Simulation summary

compound, symmetry, functional, result
Ge4Ni15Pt, "P4/mmm, no. 123", r²SCAN, fraction of the positive contribution to thermal expansion canceled by modes with negative Grüneisen parameters at room temperature (r2SCAN) 0.00 %; orientationally averaged coefficient of linear thermal expansion αL at room temperature from fully quasiharmonic r²SCAN calculations 13.4 ppm/°C
C2GaZr4, "Cmcm, no. 63", r²SCAN, fraction of the positive contribution to thermal expansion canceled by modes with negative Grüneisen parameters at room temperature (r2SCAN) 0.00 %; orientationally averaged coefficient of linear thermal expansion αL at room temperature from fully quasiharmonic r²SCAN calculations 6.6 ppm/°C
Co4CuNi7, "P-3m1, no. 164", r²SCAN, fraction of the positive contribution to thermal expansion canceled by modes with negative Grüneisen parameters at room temperature (r2SCAN) 0.00 %; orientationally averaged coefficient of linear thermal expansion αL at room temperature from fully quasiharmonic r²SCAN calculations 12.6 ppm/°C; thermal stress σth per kelvin on Si (α from r2SCAN) 3.40 MPa/K
UTcC2, Pnma, r²SCAN, fraction of the positive contribution to thermal expansion canceled by modes with negative Grüneisen parameters at room temperature (r2SCAN) 0.00 %; orientationally averaged coefficient of linear thermal expansion αL at room temperature from fully quasiharmonic r²SCAN calculations 6.1 ppm/°C; Young's modulus × (r2SCAN average linear CTE at room temperature)² 12.2 J/(m³ K²)